DFT results

alpha-quartz SiO2 in P3221, B on Si's site next to interstitial Na, in its lowest form at each charge
functional: DFT-r2SCAN
remark: the supercell may bias an open shell's anisotropy; not checked against measurements
lowest principal value of the elastic dipole tensor for q = +1, E_F = E_VBM (positive = expansive): -4.1 eV
P_2 (principal elastic dipole components ordered P_1 ≤ P_2 ≤ P_3, positive = expansive), q = +1, E_F = E_VBM: -0.7 eV
P_1 in the +1 charge state for E_F = E_v (elastic dipole principal values ordered P_1 ≥ P_2 ≥ P_3, positive for dilatation of the crystal): 9.9 eV

alpha-Al2O3 in R-3c, Mg on Al's site next to Zr on Al's site, in its lowest form at each charge
functional: DD-r2SCAN
remark: not checked against measurements
lowest principal value of the force dipole tensor at defect charge q = 0 (positive when it dilates the crystal): 21.3 eV
middle principal value of the elastic dipole tensor P_ij at q = 0 (positive = expands the crystal): 25.3 eV
largest principal value of the elastic dipole tensor in charge state 0 (positive for lattice expansion): 27.7 eV

Si, N_i–S_Si center, in its lowest form at each charge
functional: DFT-r2SCAN
lowest principal value of the force dipole tensor at defect charge q = 0 (positive when it dilates the crystal): -0.3 eV
middle principal value of the elastic dipole tensor P_ij at q = 0 (positive = expands the crystal): 2.4 eV
largest principal value of the elastic dipole tensor in charge state 0 (positive for lattice expansion): 15.5 eV

4H-SiC, P_Si–Mg_Si center, in its lowest form at each charge
functional: DFT-HSE06
remark: not checked against measurements
lowest principal value of the elastic dipole tensor for q = +1, E_F = E_VBM (positive = expansive): 1.9 eV
P_2 (principal elastic dipole components ordered P_1 ≤ P_2 ≤ P_3, positive = expansive), q = +1, E_F = E_VBM: 6.3 eV
P_1 in the +1 charge state for E_F = E_v (elastic dipole principal values ordered P_1 ≥ P_2 ≥ P_3, positive for dilatation of the crystal): 12.4 eV

monoclinic HfO2 in P21/c, S on O's site next to Ti on Hf's site, in its lowest form at each charge
functional: DD-r2SCAN
remark: not checked against measurements
lowest principal value of the force dipole tensor at defect charge q = 0 (positive when it dilates the crystal): 4.8 eV
middle principal value of the elastic dipole tensor P_ij at q = 0 (positive = expands the crystal): 17.3 eV
largest principal value of the elastic dipole tensor in charge state 0 (positive for lattice expansion): 21.3 eV

AlN, Sc_Al–S_N center, in its lowest form at each charge
functional: DFT-r2SCAN
remark: not checked against measurements
lowest principal value of the force dipole tensor at defect charge q = 0 (positive when it dilates the crystal): 22.3 eV
middle principal value of the elastic dipole tensor P_ij at q = 0 (positive = expands the crystal): 27.2 eV
largest principal value of the elastic dipole tensor in charge state 0 (positive for lattice expansion): 29.9 eV

GaP, v_P–As_P center, in the lowest form on its migration path
functional: DFT-HSE06
remark: a rival form or path lies close; not checked against measurements
lowest principal value of the elastic dipole tensor for q = -1, E_F = E_VBM (positive = expansive): -14.4 eV
P_2 (principal elastic dipole components ordered P_1 ≤ P_2 ≤ P_3, positive = expansive), q = -1, E_F = E_VBM: -14.2 eV
P_1 in the -1 charge state for E_F = E_v (elastic dipole principal values ordered P_1 ≥ P_2 ≥ P_3, positive for dilatation of the crystal): 1.7 eV

hexagonal La2O3, Sr_La–Si_La center, in its lowest form at each charge
functional: DFT-r2SCAN
remark: not checked against measurements
lowest principal value of the elastic dipole tensor for q = -2, E_F = E_VBM (positive = expansive): 1.2 eV
P_2 (principal elastic dipole components ordered P_1 ≤ P_2 ≤ P_3, positive = expansive), q = -2, E_F = E_VBM: 6.3 eV
P_1 in the -2 charge state for E_F = E_v (elastic dipole principal values ordered P_1 ≥ P_2 ≥ P_3, positive for dilatation of the crystal): 11.3 eV

wurtzite GaN in P63mc, Be on Ga's site next to Cd on Ga's site, in its lowest form at each charge
functional: DFT-r2SCAN
remark: the pair may not be bound; not checked against measurements
lowest principal value of the elastic dipole tensor for q = -2, E_F = E_VBM (positive = expansive): 0.1 eV
P_2 (principal elastic dipole components ordered P_1 ≤ P_2 ≤ P_3, positive = expansive), q = -2, E_F = E_VBM: 1.1 eV
P_1 in the -2 charge state for E_F = E_v (elastic dipole principal values ordered P_1 ≥ P_2 ≥ P_3, positive for dilatation of the crystal): 6.0 eV

zircon-type ZrSiO4, Y_Zr–N_O center, in its lowest form at each charge
functional: DD-r2SCAN
remark: the pair may not be bound; the supercell may bias an open shell's anisotropy; not checked against measurements
lowest principal value of the elastic dipole tensor for q = -1, E_F = E_VBM (positive = expansive): 13.7 eV
P_2 (principal elastic dipole components ordered P_1 ≤ P_2 ≤ P_3, positive = expansive), q = -1, E_F = E_VBM: 16.5 eV
P_1 in the -1 charge state for E_F = E_v (elastic dipole principal values ordered P_1 ≥ P_2 ≥ P_3, positive for dilatation of the crystal): 19.5 eV